Calculated properties

1. the reaction (CH3)3CNH2* → CH3C(CH2)(CH3)NH2* + H* on Mo(110) precovered with 2.7 CH2CHCH2 per nm², 1.12 nm² cell: harmonic transition-state theory on RPBE//rev-vdW-DF2 (remark: may be too fast, as any rise to the separated fragments isn't counted; the reactant is unbound in this method, so this means little) log10 of the rate constant of the forward reaction in s⁻¹ at 200 °C 3.6, log10 of the rate constant of the forward reaction in s⁻¹ at 300 °C 5.1, log10 of the rate constant of the forward reaction in s⁻¹ at 400 °C 6.1
2. loss of CO from adsorbed Ru(CO)5, giving Ru(CO)4* and CO*, on Al-terminated RuAl(100) already carrying 3.1 CH3CH(CH2)CH3 per nm², supercell area of 1.61 nm²: harmonic transition-state theory on rev-vdW-DF2 (remark: this method missed its lab check on clean surfaces' barriers; may be too fast, as any rise to the separated fragments isn't counted) log10 of the rate constant of the forward reaction in s⁻¹ at 200 °C 4.1, log10 of the rate constant of the forward reaction in s⁻¹ at 300 °C 5.8, log10 of the rate constant of the forward reaction in s⁻¹ at 400 °C 6.9, log10 of the probability of reaction per impinging gas molecule at 300 °C, provided the layer does not block it -0.2
3. reaction Ni(tmeda)Cl2* → NiCl2* + tmeda* on Al-terminated NiAl(100), tmeda: tetramethylethylenediamine: harmonic transition-state theory on rev-vdW-DF2 (remark: this method missed its lab check on barriers; the barrier may be far too high, as the path may not begin at the reactant's lowest pose; it probably has a faster way to split; only an estimate, as no saddle converged) log10 of the rate constant of the forward reaction in s⁻¹ at 200 °C 3.3, log10 of the rate constant of the forward reaction in s⁻¹ at 300 °C 5.3, log10 of the rate constant of the forward reaction in s⁻¹ at 400 °C 6.7, log₁₀(k_−1/s⁻¹), reverse step, per site with θ = 1 for each reacting adsorbate, T = 300 °C 5.3, log10 of the reactive sticking coefficient at 300 °C 0.0
4. reaction RuCp(CO)2* → Ru(CO)2* + (Cp)* on Ru(10-11): harmonic transition-state theory on optB88-vdW//rev-vdW-DF2 (remark: the same calculation in rev-vdW-DF2 missed its lab check on barriers; a much lower path may exist; DFT didn't follow the whole path) log10 of the rate constant of the forward reaction in s⁻¹ at 200 °C -1.0, log10 of the rate constant of the forward reaction in s⁻¹ at 300 °C 1.5, log10 of the rate constant of the forward reaction in s⁻¹ at 400 °C 3.2, log₁₀(k_−1/s⁻¹), reverse step, per site with θ = 1 for each reacting adsorbate, T = 300 °C -2.3
5. the reaction HCHO* → HCO* + H* on Rh(111) precovered with 1.9 acac per nm², 1.57 nm² cell, acac: acetylacetonate: harmonic transition-state theory on rev-vdW-DF2 (remark: this method missed its lab check on clean surfaces' barriers) log10 of the rate constant of the forward reaction in s⁻¹ at 200 °C 12.9, log10 of the rate constant of the forward reaction in s⁻¹ at 300 °C 13.0, log10 of the rate constant of the forward reaction in s⁻¹ at 400 °C 13.0, log₁₀(k_−1/s⁻¹), reverse step, per site with θ = 1 for each reacting adsorbate, T = 300 °C 8.5
6. decomposition of surface-bound AlH3 to surface-bound AlH2 and hydrogen adatom on Pt(111): harmonic transition-state theory on optB88-vdW//rev-vdW-DF2 (remark: the same calculation in rev-vdW-DF2 missed its lab check on barriers) log10 of the rate constant of the forward reaction in s⁻¹ at 200 °C 13.0, log10 of the rate constant of the forward reaction in s⁻¹ at 300 °C 13.1, log10 of the rate constant of the forward reaction in s⁻¹ at 400 °C 13.1, log10 of the reactive sticking coefficient at 300 °C 0.0
7. Al(C2H5)2(Cp)* ⟶ Al(C2H5)2* + (Cp)* on Al/Co-terminated CoAl (110): harmonic transition-state theory on r2SCAN+rVV10//rev-vdW-DF2 (remark: the same calculation in rev-vdW-DF2 missed its lab check on barriers; an adsorbate's ring lies on the surface, and has nearly left its metal; the program warned about an electronic state; no saddle was found on the path; the slab's lower magnetic state isn't used) log10 of the rate constant of the forward reaction in s⁻¹ at 200 °C 7.1, log10 of the rate constant of the forward reaction in s⁻¹ at 300 °C 8.6, log10 of the rate constant of the forward reaction in s⁻¹ at 400 °C 9.6
8. dissociation of adsorbed CH3CH2OH into adsorbed CH2CH2OH and H on the Ir(111) surface precovered with 1.9 MeCp ligands per nm², supercell area of 1.61 nm²: harmonic transition-state theory on rev-vdW-DF2 (remark: this method missed its lab check on clean surfaces' barriers) log10 of the rate constant of the forward reaction in s⁻¹ at 200 °C 4.2, log10 of the rate constant of the forward reaction in s⁻¹ at 300 °C 5.5, log10 of the rate constant of the forward reaction in s⁻¹ at 400 °C 6.4, log₁₀(k_−1/s⁻¹), reverse step, per site with θ = 1 for each reacting adsorbate, T = 300 °C 5.1